IrCoNiSi₆ (112̄0) surface (P3m1), 7.7 Å thick film / DFT (LDA) / WF: 4.97 eV
TiSi, (001) film, about 10 Å thick / DFT-PBEsol / mean density of states in a window of roughly ±0.2 eV centred on E_F: 0.843 states/eV per atom
cubic CdS (F4̄3m) / PET-OMat-S (machine-learned potential) / G_VRH: 18.60 GPa / E_Hill: 50.03 GPa / elastic constant C11: 68.02 GPa / elastic constant C12: 46.44 GPa / elastic constant C44: 26.79 GPa / Poisson's ratio (Hill): 0.344 [experiment: CdS (P63mc): Young's modulus = 41 GPa (polycrystal, 298 K), Poisson's ratio = 0.38; CdS (hexagonal, P63mc): shear modulus = 15 GPa (293 K, polycrystal average from single-crystal data)]
HfSeTe (P3m1), ultrathin sheet, 2L / PW91 (remark: doubtful) / WF: 4.90 eV
alpha-quartz GeO₂, bismuth substituting for germanium (Bi_Ge), dopant: Bi, 16.7% / DFT (LDA) / total magnetic moment per cell: 0.995 μ_B / largest single-site spin moment (m_max): 0.185 μ_B
ScGaAl2N4 (Pm) / DFT-PBEsol / volume: 11.6 A^3/atom
CdAlGaSe₄ (I4̄) / LAK (remark: doubtful) / directionally averaged hole effective mass (harmonic mean): 0.491 m_e
CoNi₂Si₆ (001) surface (Immm), 5.7 Å thick film / DFT-PBE / WF: 5.01 eV
ordered InBr₀.₅I₀.₅ (Amm2), ultrathin sheet, 3L / r2SCAN+rVV10 (remark: doubtful) / valence band maximum below the vacuum level: 4.80 eV
CrFeNi₄S₈ (F4̄3m) / SevenNet-l3i5 (machine-learned potential) / incompressibility: 114 GPa
MgPb (100) surface (C2/m), 16.4 Å thick film / DFT-PBEsol / average nearest-neighbor distance: 3.124 Å / distance between the top and bottom atomic planes of the slab: 13.55 Å / minimum interatomic distance: 3.100 Å
PbCdTe₂ (R3m), ultrathin sheet, thickness 1 layer / PBE+D3(BJ) (remark: doubtful) / conduction band minimum below the vacuum level: 4.38 eV
SiO₂ (P6₃22), germanium substituting for silicon (Ge_Si), 1 out of 12 / DFT-r2SCAN (remark: doubtful: it includes the strain energy of another functional's geometry) / ΔE_sub: 4.04 eV
ordered AlP₀.₇₅As₀.₂₅ (R3m) / DFT-PBE / lowest zone-center optical phonon frequency (negative if imaginary): 70.18 cm⁻¹
ZnLa2P2Te (P-6m2), (11-20) surface, 9.2 Å film / DFT-PBE / valence band maximum below the vacuum level: 4.46 eV
A15 Nb₃Pb, indium substituting for lead (In_Pb), dopant: In, 25% / LAK (remark: doubtful) / mean density of states in a window of roughly ±0.4 eV centred on E_F: 1.059 states/eV per atom
ordered Cd₀.₅Zn₀.₅Se₀.₅Te₀.₅ (R3m), indium substituting for zinc (In_Zn), 1 out of 7 / DFT-PBEsol (remark: doubtful) / ΔE_sub: 0.93 eV
ordered TiTa₀.₅Nb₀.₅Ru₂ (R3̄m), neutral antisite niobium on the ruthenium sublattice (Nb_Ru) (next to 1 Nb, 3 Ta and 4 Ti), supercell size: 32 atoms / DFT-r2SCAN / average displacement of first-nearest-neighbor atoms away from the defect site: -0.015 Å / maximum atomic displacement in the host lattice: 0.053 Å
Rb₂KAsCl₅F (I4mm) / SevenNet-l3i5+D3(BJ) (machine-learned potential) / highest zone-center phonon frequency of the computed cell: 398.3 cm⁻¹
MgMnZn2Cl8, sheet / DFT (LDA) / conduction band minimum below the vacuum level: 4.63 eV
zinc blende GaP (110) surface, 7.8 Å thick film / DFT-PBE / valence band maximum below the vacuum level: 5.37 eV [experiment: ionisation energy = 5.98 eV (single crystal, (110) face, 1x1 surface)]
SnCuO2 (P4mm), sheet, 4 layers / PBE+D3(BJ) / average nearest-neighbor distance: 2.022 Å / thickness between the outermost atoms: 14.55 Å / mean interlayer spacing ⟨d⟩: 4.334 Å
Heusler Co₂MnGa (110) surface, 6.0 Å thick film / SevenNet-0 (machine-learned potential) / surface formation energy: 1.84 J/m^2
wurtzite MgO (101̄0) surface (P6₃mc), 5.7 Å thick film / DFT (LDA) / computed minimum direct band gap: 3.085 eV [experiment: bulk MgO (rock-salt, Fm-3m): band gap = 7.8 eV (approximate)]